formula & case & theory & remark & result \\
\hline
Mo at the coincidence-site interface joining Rh(111) to TiN(001) & solute coverage 1 atom per 1.00 nm², 16:11 coincidence cell, 4.3° rotation, TiN strained 2.4% and -0.8% & r2SCAN & this method missed its lab check; an idealized interface, with no sites tried inside the TiN; the host has moments that may be an artifact & Rice-Wang ΔW_sep per solute, solute retained on the cleaved TiN surface (< 0 embrittling) 5.22 eV; change in ideal work of separation per unit area on solute segregation, solute remaining on the TiN surface 0.84 J m⁻² \\
bare GaAs(110) & surface Ga atom (bonded to 3 As, and to N of the adsorbate; 0.2 Å below the adsorbate-free surface's top heavy atom) beside intact adsorbed SiH(NMe2)3, coverage 0.74 per nm² & HSE06 ΔSCF on r2SCAN+rVV10 geometries & its lab check passed, but had no case like this & Ga 2p3/2 core-level shift with respect to the substrate line 0.09 eV \\